Simulation summary

intermetallic CoGaAl [Pnma, #62] by r²SCAN => width of the hyperbolic range of photon energy 0.00 eV, chroma C* 10, lightness L* 70, redness a* 7, yellowness b* 7, least plasma energy over polarisations 2.87 eV
LaTeS [P4/nmm] by r²SCAN => width of the hyperbolic range of photon energy 1.57 eV, chroma C* 27, lightness L* 68, redness a* 6, yellowness b* 26, least plasma energy over polarisations 1.22 eV